amorphous mixed oxide of indium, gallium and zinc in the atomic proportions 1:1:4, Zn atom (bonded to 3 O; to 4 O without the defect; 1.80 Å from the defect) at an O vacancy (charge 0; the missing O was bonded to 4 Zn; nearest metals Zn at 1.6 Å, Zn at 1.7 Å, Zn at 1.8 Å, Zn at 1.8 Å and Ga at 3.5 Å) by r2SCAN (remark: not checked against measurements; a learned potential made the glass; with the core hole its sign may differ) -> initial-state Zn 1s binding-energy shift (relative to its element's mean in the defect-free film) 0.85 eV, initial-state Zn 1s binding-energy shift (relative to the same atom without the defect) 1.01 eV
amorphous Ga-Zn mixed oxide with a molar Ga-to-Zn ratio of 5:1, Zn atom (neighbours O at 1.89, 1.96, 2.00 and 2.08 Å; nearest metal Ga at 2.83 Å), defect-free, melt-quenched sample 8 by r2SCAN (remark: not checked against measurements; a learned potential made the glass) -> initial-state Zn 1s binding-energy shift (relative to its element's mean in the defect-free film) 0.40 eV
amorphous In-Zn mixed oxide with a molar In-to-Zn ratio of 1:2, Zn atom (bonded to 4 O; 3.83 Å from the defect) at an O vacancy holding two H (charge 0; as two H on metals; the missing O was bonded to 2 In and 2 Zn; nearest metals In at 2.1 Å, Zn at 2.2 Å, Zn at 2.4 Å, In at 2.8 Å and Zn at 3.0 Å) by r2SCAN (remark: not checked against measurements; a learned potential made the glass; includes a lasting rearrangement of the glass; with the core hole its sign may differ) -> initial-state Zn 1s binding-energy shift (relative to its element's mean in the defect-free film) 0.04 eV, initial-state Zn 1s binding-energy shift (relative to the same atom without the defect) 0.03 eV
amorphous mixed oxide of indium, gallium and zinc in the atomic proportions 2:1:3, Zn atom (bonded to 4 O; 3.48 Å from the defect) at an O vacancy (charge 0; the missing O was bonded to 3 In and 1 Zn; nearest metals Zn at 1.9 Å, In at 1.9 Å, In at 2.1 Å, In at 2.3 Å and Ga at 3.3 Å) by r2SCAN (remark: not checked against measurements; a learned potential made the glass; with the core hole its sign may differ) -> initial-state Zn 1s binding-energy shift (relative to its element's mean in the defect-free film) -0.13 eV, initial-state Zn 1s binding-energy shift (relative to the same atom without the defect) 0.02 eV
amorphous mixed oxide of indium, gallium and zinc in the atomic proportions 3:2:1, Zn atom (bonded to 5 O; 3.83 Å from the defect) at an O vacancy (charge +2; the missing O was bonded to 1 In, 2 Ga and 1 Zn; nearest metals Zn at 2.4 Å, Ga at 2.5 Å, In at 2.8 Å, Ga at 2.9 Å and Ga at 3.5 Å) by r2SCAN (remark: not checked against measurements; a learned potential made the glass; without the cell's charged background, about 0.2 eV higher per unit of positive charge; with the core hole its sign may differ) -> initial-state Zn 1s binding-energy shift (relative to its element's mean in the defect-free film) -0.06 eV, initial-state Zn 1s binding-energy shift (relative to the same atom without the defect) -0.04 eV
amorphous In-Zn mixed oxide with a molar In-to-Zn ratio of 1:5, Zn atom (bonded to 4 O; 3.21 Å from the defect) at an O vacancy holding one H (charge -1; as H on metal; the missing O was bonded to 4 Zn; nearest metals Zn at 1.7 Å, Zn at 1.8 Å, Zn at 1.9 Å, Zn at 2.1 Å and Zn at 3.2 Å) by r2SCAN (remark: not checked against measurements; a learned potential made the glass; it may ionize in a larger cell; metals trap two of the electrons, and in HSE06 such forms are almost never as stable as charge +1; without the cell's charged background, about 0.2 eV higher per unit of positive charge; with the core hole its sign may differ) -> initial-state Zn 1s binding-energy shift (relative to its element's mean in the defect-free film) 0.10 eV, initial-state Zn 1s binding-energy shift (relative to the same atom without the defect) -0.02 eV
amorphous Ga-Zn mixed oxide with a molar Ga-to-Zn ratio of 2:1, Zn atom (bonded to 4 O; 2.93 Å from the defect) at an O vacancy holding one H (charge +1; as H on metal; the missing O was bonded to 3 Ga; nearest metals Ga at 1.7 Å, Ga at 2.1 Å, Ga at 3.0 Å, Ga at 3.0 Å and Zn at 3.1 Å) by r2SCAN (remark: not checked against measurements; a learned potential made the glass; without the cell's charged background, about 0.2 eV higher per unit of positive charge; with the core hole its sign may differ) -> initial-state Zn 1s binding-energy shift (relative to its element's mean in the defect-free film) 0.07 eV, initial-state Zn 1s binding-energy shift (relative to the same atom without the defect) 0.02 eV
amorphous In-Zn oxide (In:Zn = 2:1), Zn atom (bonded to 4 O; 2.96 Å from the defect) at an O vacancy holding two H (charge +2; as one H on metal and a hydroxyl; the missing O was bonded to 1 In and 2 Zn; nearest metals Zn at 1.7 Å, In at 2.1 Å, Zn at 2.5 Å, In at 3.4 Å and In at 3.5 Å) by r2SCAN (remark: not checked against measurements; a learned potential made the glass; without the cell's charged background, about 0.2 eV higher per unit of positive charge; with the core hole its sign may differ) -> initial-state Zn 1s binding-energy shift (relative to its element's mean in the defect-free film) 0.47 eV, initial-state Zn 1s binding-energy shift (relative to the same atom without the defect) -0.07 eV
amorphous In-Ga-Zn oxide (In:Ga:Zn = 1:3:2), Zn atom (bonded to 4 O; 2.63 Å from the defect) at interstitial H (charge +1; as a hydroxyl; nearest metals Zn at 2.2 Å, Zn at 2.4 Å, In at 2.6 Å, Zn at 2.6 Å and Ga at 2.9 Å) by r2SCAN (remark: not checked against measurements; a learned potential made the glass; without the cell's charged background, about 0.2 eV higher per unit of positive charge; with the core hole its sign may differ) -> initial-state Zn 1s binding-energy shift (relative to its element's mean in the defect-free film) 0.46 eV, initial-state Zn 1s binding-energy shift (relative to the same atom without the defect) 0.08 eV
amorphous In-Zn mixed oxide with a molar In-to-Zn ratio of 1:3, Zn atom (bonded to 4 O; 3.14 Å from the defect) at interstitial H (charge -1; as H on metal; nearest metals Zn at 1.6 Å, Zn at 1.9 Å, In at 2.2 Å, Zn at 3.0 Å and Zn at 3.1 Å) by r2SCAN (remark: not checked against measurements; a learned potential made the glass; usually not the lowest form at this charge; without the cell's charged background, about 0.2 eV higher per unit of positive charge; with the core hole its sign may differ) -> initial-state Zn 1s binding-energy shift (relative to its element's mean in the defect-free film) -0.18 eV, initial-state Zn 1s binding-energy shift (relative to the same atom without the defect) 0.03 eV
amorphous mixed oxide of indium, gallium and zinc in the atomic proportions 1:3:6, Zn atom (bonded to 4 O; 2.45 Å from the defect) at an O vacancy holding two H (charge +2; as one H on metal and a hydroxyl; the missing O was bonded to 4 Zn; nearest metals Zn at 1.8 Å, Zn at 2.1 Å, Zn at 2.7 Å, Zn at 2.9 Å and Ga at 3.5 Å) by r2SCAN (remark: not checked against measurements; a learned potential made the glass; without the cell's charged background, about 0.2 eV higher per unit of positive charge; with the core hole its sign may differ) -> initial-state Zn 1s binding-energy shift (relative to its element's mean in the defect-free film) 0.75 eV, initial-state Zn 1s binding-energy shift (relative to the same atom without the defect) 0.96 eV
amorphous mixed oxide of indium, gallium and zinc in the atomic proportions 10:1:1, Zn atom (bonded to 5 O; to 4 O without the defect; 3.84 Å from the defect) at interstitial H (charge -1; as a hydroxyl; nearest metals In at 2.5 Å, In at 2.6 Å, In at 2.7 Å, In at 2.7 Å and In at 3.0 Å) by r2SCAN (remark: not checked against measurements; a learned potential made the glass; it may ionize in a larger cell; metals trap two of the electrons, and in HSE06 such forms are almost never as stable as charge +1; includes a lasting rearrangement of the glass; without the cell's charged background, about 0.2 eV higher per unit of positive charge; with the core hole its sign may differ) -> initial-state Zn 1s binding-energy shift (relative to its element's mean in the defect-free film) -0.44 eV, initial-state Zn 1s binding-energy shift (relative to the same atom without the defect) -0.48 eV
amorphous Ga-Zn mixed oxide with a molar Ga-to-Zn ratio of 1:1, Zn atom (neighbours O at 1.88, 1.95, 2.03 and 2.10 Å; nearest metal Zn at 2.88 Å), defect-free, melt-quenched sample 8 by r2SCAN (remark: not checked against measurements; a learned potential made the glass) -> initial-state Zn 1s binding-energy shift (relative to its element's mean in the defect-free film) -0.04 eV
amorphous Ga-Zn mixed oxide with a molar Ga-to-Zn ratio of 1:2, Zn atom (bonded to 4 O; 3.76 Å from the defect) at an O vacancy (charge +2; the missing O was bonded to 1 Ga and 2 Zn; nearest metals Zn at 2.3 Å, Zn at 2.6 Å, Ga at 2.9 Å, Zn at 3.1 Å and Zn at 3.1 Å) by r2SCAN (remark: not checked against measurements; a learned potential made the glass; without the cell's charged background, about 0.2 eV higher per unit of positive charge; with the core hole its sign may differ) -> initial-state Zn 1s binding-energy shift (relative to its element's mean in the defect-free film) 0.01 eV, initial-state Zn 1s binding-energy shift (relative to the same atom without the defect) 0.02 eV
amorphous mixed oxide of indium, gallium and zinc in the atomic proportions 2:3:1, Zn atom (bonded to 5 O; to 4 O without the defect; 2.44 Å from the defect) at interstitial H (charge -1; as a hydroxyl; nearest metals Zn at 2.4 Å, Ga at 2.6 Å, In at 2.7 Å, In at 2.8 Å and Ga at 3.0 Å) by r2SCAN (remark: not checked against measurements; a learned potential made the glass; it may ionize in a larger cell; metals trap two of the electrons, and in HSE06 such forms are almost never as stable as charge +1; without the cell's charged background, about 0.2 eV higher per unit of positive charge; with the core hole its sign may differ) -> initial-state Zn 1s binding-energy shift (relative to its element's mean in the defect-free film) 0.00 eV, initial-state Zn 1s binding-energy shift (relative to the same atom without the defect) 0.01 eV
non-crystalline InGaZnO$_{4}$ formed by cooling at 270 kelvin per picosecond, Zn atom (bonded to 4 O; 2.30 Å from the defect) at interstitial H (charge +1; as a hydroxyl; nearest metals Zn at 2.3 Å, Zn at 2.5 Å, Ga at 2.7 Å, Ga at 3.0 Å and In at 3.0 Å) by r2SCAN (remark: not checked against measurements; a learned potential made the glass; without the cell's charged background, about 0.2 eV higher per unit of positive charge; with the core hole its sign may differ) -> initial-state Zn 1s binding-energy shift (relative to its element's mean in the defect-free film) 0.17 eV, initial-state Zn 1s binding-energy shift (relative to the same atom without the defect) 0.45 eV
amorphous In-Zn mixed oxide with a molar In-to-Zn ratio of 1:1, Zn atom (bonded to 4 O; 2.74 Å from the defect) at an O vacancy (charge +2; the missing O was bonded to 2 In and 2 Zn; nearest metals Zn at 2.4 Å, In at 2.5 Å, Zn at 2.7 Å, In at 2.8 Å and Zn at 2.9 Å) by r2SCAN (remark: not checked against measurements; a learned potential made the glass; without the cell's charged background, about 0.2 eV higher per unit of positive charge; with the core hole its sign may differ) -> initial-state Zn 1s binding-energy shift (relative to its element's mean in the defect-free film) 0.22 eV, initial-state Zn 1s binding-energy shift (relative to the same atom without the defect) 0.36 eV
amorphous In-Zn mixed oxide with a molar In-to-Zn ratio of 5:1, Zn atom (neighbours O at 1.93, 2.01, 2.04, 2.16 and 2.26 Å; nearest metal Zn at 2.84 Å; 2.36 Å from the defect) at interstitial H (charge +1; as a hydroxyl; nearest metals Zn at 2.4 Å, In at 2.6 Å, Zn at 2.7 Å, In at 2.7 Å and In at 2.8 Å) by r2SCAN (remark: not checked against measurements; a learned potential made the glass; without the cell's charged background, about 0.2 eV higher per unit of positive charge; with the core hole its sign may differ) -> initial-state Zn 1s binding-energy shift (relative to its element's mean in the defect-free film) 0.23 eV, initial-state Zn 1s binding-energy shift (relative to the same atom without the defect) 0.39 eV
amorphous mixed oxide of indium, gallium and zinc in the atomic proportions 2:1:2, Zn atom (bonded to 4 O; 3.62 Å from the defect) at two interstitial H from a split H2 (charge 0; as one H on metal and a hydroxyl; the metals nearest to either H are Zn at 1.6 Å, In at 2.7 Å, In at 2.8 Å, Zn at 2.8 Å and In at 3.1 Å) by r2SCAN (remark: not checked against measurements; a learned potential made the glass; with the core hole its sign may differ) -> initial-state Zn 1s binding-energy shift (relative to its element's mean in the defect-free film) -0.14 eV, initial-state Zn 1s binding-energy shift (relative to the same atom without the defect) -0.11 eV
amorphous mixed oxide of indium, gallium and zinc in the atomic proportions 1:4:1, Zn atom (bonded to 4 O; 3.93 Å from the defect) at an O vacancy (charge 0; the missing O was bonded to 2 Ga and 1 Zn; nearest metals Ga at 1.5 Å, Ga at 1.6 Å, Zn at 2.2 Å, Zn at 3.6 Å and Zn at 3.6 Å) by r2SCAN (remark: not checked against measurements; a learned potential made the glass; with the core hole its sign may differ) -> initial-state Zn 1s binding-energy shift (relative to its element's mean in the defect-free film) -0.23 eV, initial-state Zn 1s binding-energy shift (relative to the same atom without the defect) 0.05 eV
amorphous mixed oxide of indium, gallium and zinc in the atomic proportions 1:1:2, Zn atom (neighbours O at 1.86, 1.86 and 1.87 Å; nearest metal Zn at 2.93 Å; 2.38 Å from the defect) at an O vacancy (charge +2; the missing O was bonded to 1 Ga and 2 Zn; nearest metals Zn at 2.4 Å, Zn at 2.5 Å, Ga at 3.0 Å, Zn at 3.1 Å and Ga at 3.3 Å) by r2SCAN (remark: not checked against measurements; a learned potential made the glass; without the cell's charged background, about 0.2 eV higher per unit of positive charge; with the core hole its sign may differ) -> initial-state Zn 1s binding-energy shift (relative to its element's mean in the defect-free film) 0.65 eV, initial-state Zn 1s binding-energy shift (relative to the same atom without the defect) 1.09 eV
amorphous Ga-Zn mixed oxide with a molar Ga-to-Zn ratio of 1:5, Zn atom (bonded to 4 O; 2.87 Å from the defect) at an O vacancy holding two H (charge 0; as two H on metals; the missing O was bonded to 4 Zn; nearest metals Zn at 1.6 Å, Zn at 2.1 Å, Zn at 2.1 Å, Zn at 2.7 Å and Zn at 3.5 Å) by r2SCAN (remark: not checked against measurements; a learned potential made the glass; includes a lasting rearrangement of the glass; with the core hole its sign may differ) -> initial-state Zn 1s binding-energy shift (relative to its element's mean in the defect-free film) -0.02 eV, initial-state Zn 1s binding-energy shift (relative to the same atom without the defect) -0.08 eV
amorphous mixed oxide of indium, gallium and zinc in the atomic proportions 1:2:1, Zn atom (neighbours O at 2.03, 2.10, 2.11 and 2.13 Å; H at 1.61 Å; nearest metal Zn at 3.09 Å; 1.61 Å from the defect) at an O vacancy holding one H (charge -1; as H on metal; the missing O was bonded to 2 Ga and 1 Zn; nearest metals Ga at 1.4 Å, Ga at 2.1 Å, Zn at 2.6 Å, Ga at 2.9 Å and Ga at 3.1 Å) by r2SCAN (remark: not checked against measurements; a learned potential made the glass; it may ionize in a larger cell; metals trap two of the electrons, and in HSE06 such forms are almost never as stable as charge +1; without the cell's charged background, about 0.2 eV higher per unit of positive charge; with the core hole its sign may differ) -> initial-state Zn 1s binding-energy shift (relative to its element's mean in the defect-free film) -0.20 eV, initial-state Zn 1s binding-energy shift (relative to the same atom without the defect) -0.22 eV
amorphous mixed oxide of indium, gallium and zinc in the atomic proportions 3:1:1, Zn atom (bonded to 4 O; 2.40 Å from the defect) at interstitial H (charge +1; as a hydroxyl; nearest metals Zn at 2.4 Å, In at 2.6 Å, In at 2.7 Å, In at 2.8 Å and In at 3.4 Å) by r2SCAN (remark: not checked against measurements; a learned potential made the glass; without the cell's charged background, about 0.2 eV higher per unit of positive charge; with the core hole its sign may differ) -> initial-state Zn 1s binding-energy shift (relative to its element's mean in the defect-free film) -0.09 eV, initial-state Zn 1s binding-energy shift (relative to the same atom without the defect) 0.39 eV